First-principles data

CaZnO₂ [R3m], R3m ordering, 38% unlike pairs by r²SCAN -> heat of formation -2.3 eV/atom